Calculated properties

We ran revPBE+D3(BJ) on a sheet of Bi2S3 (two layers, parallel, S over S) and found that its electron affinity is 5.13 eV.